Calculated properties

When Fe in Im-3m, cubic ((112)[-1-11] shear loading, all other σ$_{ij}$ = 0) is calculated with RPBE (remark: not checked against measurements; functionals differ widely for this metal), the engineering shear strain at peak shear stress is 14 %. We ran r²SCAN on ZrB$_{2}$ in P6/mmm, hexagonal (AlB$_{2}$ prototype, fully relaxed shear in the (0001)[1-100] slip system) (remark: not checked against measurements; in r2SCAN an instability sets in before the peak) and found that its engineering shear strain at peak shear stress is 28 %. We ran r²SCAN on Ir in Fm-3m, cubic ((001)[100] shear loading, all other σ$_{ij}$ = 0) (remark: not checked against measurements; in r2SCAN an instability sets in before the peak) and found that its engineering shear strain at peak shear stress is 14 %. When Ag in Fm-3m, cubic ((001)[100] shear loading, all other σ$_{ij}$ = 0) is calculated with GGA-PBEsol (remark: not checked against measurements), the engineering shear strain at peak shear stress is 10.5 %. We ran GGA-PBEsol on BaTiO3 in P4mm (tetragonal perovskite structure, in shear on (001) along [010], other stresses relaxed) (remark: not checked against measurements; in r2SCAN the structure is unstable, or nearly so, even before it's strained; earlier instabilities weren't tested) and found that its engineering shear strain at peak shear stress is 14 %. We ran GGA-PBEsol on W in Im-3m, cubic ((112)[11-1] shear loading, all other σ$_{ij}$ = 0) (remark: not checked against measurements; in r2SCAN an instability sets in before the peak) and found that its engineering shear strain at peak shear stress is 35 %. We ran RPBE on SiC in F-43m (in shear on (111) along [-1-12], other stresses relaxed) (remark: not checked against measurements) and found that its engineering shear strain at peak shear stress is 29.5 %. We ran r²SCAN on ZnO in P63mc (wurtzite structure, in shear on (11-22) along [11-2-3], other stresses relaxed) (remark: not checked against measurements) and found that its engineering shear strain at peak shear stress is 15.9 %.